Simulation summary

According to DFT-r2SCAN, GeSi2O6 (No. 5) has a volume of 12.9 Å³ per atom. According to Stillinger-Weber (force field), CdZn5S6 (P3m1) has a volume of 20.6 Å³ per atom. At the DFT-PBEsol level, BaSnP2O8 (C2/m) (+2.4% uniaxial strain along [001]) (remark: doubtful) shows a hole mass (harmonic mean over directions) of 2.225 m_e. According to PBE+D3, SnGe3O8 (No. 71) has a hole mass (harmonic mean over directions) of 1.337 m_e. At the DFT-r2SCAN level, TaSrSe2 (No. 187) shows a density of states within about 0.2 eV of the Fermi level of 0.527 states/eV per atom and a mean Fermi velocity of 3.593 10⁵ m/s. According to WC, LiNbS3 (No. 148) (uniaxially strained by +1.5% along [1-100]) has a calculated smallest direct gap of 1.037 eV. According to PW91, InGaSe3 (No. 167) (remark: doubtful: it includes the strain energy of another functional's geometry) has a formation energy of -0.33 eV per atom. According to PET-OMat-S (machine-learned potential), CrFeCo4Ge2 (R-3m) has a formation energy of -0.14 eV per atom. At the GFN1-xTB (tight binding) level, Ga4Al3As7 (No. 8) (Cm configuration, 48% heteroatomic pairs) shows an elastic Debye temperature of 294.9 K. At the DFT-r2SCAN level, RbTiSSe (No. 25) (remark: doubtful: it includes the strain energy of another functional's geometry) shows a formation energy of -1.25 eV per atom. According to PBE+D3(BJ), Hf2TiSnS8 (No. 8) (under biaxial strain of +1.5% in the (100) plane) (remark: doubtful: the gap is so narrow that the bands may be inverted) has a hole mass (harmonic mean over directions) of 0.655 m_e. According to DFT-PBEsol, SnSiO4 (C2) (at 4 GPa) has a lattice constant a of 4.851 Å, a lattice constant b of 9.075 Å, a lattice constant c of 8.238 Å, a density of 3.866 g/cm³, a mean distance to the nearest neighbour of 1.699 Å and a shortest distance from O to its first shell of neighbours of 1.621 Å. According to PET-OMat-S (machine-learned potential), a sheet of WMoS4 has a lowest optical phonon at the zone centre (negative if imaginary) of 143.4 cm⁻¹. At the PET-OMat-S (machine-learned potential) level, ScVGe4 (No. 22) (under biaxial strain of -1% in the (010) plane) shows an energy relative to the unstrained cell of 2.684 meV/atom and a mean in-plane stress, positive in tension of -2.638 GPa. At the DFT-PBEsol level, In7GaAs6Sb2 (No. 6) shows a lattice constant a of 10.64 Å, a lattice constant b of 4.345 Å, a lattice constant c of 10.66 Å, a density of 5.603 g/cm³, a mean distance to the nearest neighbour of 2.619 Å and a β of the conventional cell of 109.5 °. According to DFT-HSE06, TiSiO4 (titanium orthosilicate) (No. 216) (+2.4% shear deformation between [110] and [001]) has a calculated band gap of 5.67 eV.